Simulation summary

Task: estimate the HSE06-D3//r²SCAN+rVV10 result for CoCp(CO)2 adsorbed on aminated monoclinic HfO2(001), with 3.8 bridging NH2 and 3.8 bridging OH per nm² (coverage 0.95 per nm², reacted: CoC7H7NO2 (with NH2 from the surface, on Hf)) (remark: not checked against measurements; the surface is metastable, as it has a lower form; other products may be lower).
Answer: ΔE_ads, reactive, from the gas phase (exothermic < 0) -0.82 eV

Task: estimate the HSE06 ΔSCF on r²SCAN+rVV10 geometries result for a C atom (bonded to 3 H and Al; C-Al 1.97 Å) of intact adsorbed AlMe2Cl on AlN(10-10), with one NH2 on each top Al and one H on each top N (coverage 1.08 per nm²) (remark: its lab check passed, but had no case like this).
Answer: EB(C 1s) (adsorbate-free surface E_vac = 0, calibrated to one experimental line) 287.62 eV

Task: estimate the optB86b-vdW on r²SCAN geometries result for antimony hopping between interstitial positions in titanium disilicide (space group #63) (axes a < c < b) (remark: not checked against measurements).
Answer: migration barrier Em (∥ [001]) 2.35 eV, migration barrier within the (010) plane 2.47 eV, upper bound on the 3D migration barrier 3.74 eV and solution energy at the highest saddle point, relative to bulk Sb 8.40 eV

Q: What does HSE06 ΔSCF on r²SCAN geometries give for an O atom (of a hydroxyl; neighbours In at 2.35 Å (which has 7 O), In at 2.43 Å (5 O), In at 2.46 Å (5 O); H at 0.969 Å; 0.97 Å from the defect) at interstitial H (charge -1; as a hydroxyl; nearest metals In at 2.6 Å, In at 2.7 Å, In at 2.8 Å, In at 2.8 Å and In at 2.9 Å) in amorphous In2O3 (remark: a learned potential made the glass; metals trap two of the electrons, and in HSE06 such forms are almost never as stable as charge +1; includes a lasting rearrangement of the glass; without the cell's charged background, about 0.2 eV higher per unit of positive charge)?
A: The EB(O 1s) − ⟨EB(O 1s, defect-free film)⟩ is 1.00 eV.

Task: estimate the r²SCAN+rVV10 result for the reaction SnH4(g) → SnH3* + H* (dissociative adsorption) at the two atoms of the upper terrace's last dimer (bare Si and bare Si) on bare Si(001)-(2×1) surface with rebonded SB steps (surface cell area 4.73 nm²) (remark: not checked against measurements; a structure isn't fully relaxed; the steps were kept buckled, though a level form with spins is lower in some methods; the surface has already gained unpaired spins).
Answer: reactant adsorption energy (negative if bound) -0.49 eV

Q: What does r²SCAN+rVV10 give for ZrN(100) from a bare start, with 9.5 N per nm² substituted, each by 2 O (surface unit cell of 0.84 nm²) (remark: a rebuilt layer, which a real surface needn't reach; the slab may be too thin)?
A: The mean QTAIM (Bader) atomic charge in the starting surface, surface Zr subsequently bonded to 1 added O is 1.92 e, the avg. Bader partial charge, surface Zr carrying 1 added O, after modification is 2.03 e, the mean Zr–N back-bond length before modification, for back bonds that stay intact, surface Zr bonded to 1 of the added O is 2.289 angstrom and the mean Zr–N back-bond length after modification, intact back bonds of surface Zr bonded to 1 added O is 2.287 angstrom.

Q: What does r²SCAN+rVV10 give for polar orthorhombic (Pca21) ZrO2 with V on 3.12% of the cation sites and N on 1.56% of the anion sites (stress-free, one quasi-random Zr31VO63N cell)?
A: The unit-cell volume per cation site is 33.86 Å³ and the avg. polar displacement of anions vs. ideal fluorite lattice sites is 0.275 angstrom.

Task: estimate the ωB97X-D3(BJ) result for the gas-phase protolysis In(CH3)2I + HI → In(CH3)I2 + CH4.
Answer: bond length r(In–C) (reactant 1, reacting bond) 2.13 angstrom, Mayer bond order of the reacting In-C bond in the first reactant 1.06, Hirshfeld stockholder charge of the first reactant's indium atom 0.56 e, internuclear distance of the reacting H–I bond in the second reactant 1.61 angstrom and Mayer bond order in reactant 2 of the H–I bond involved in the reaction 0.99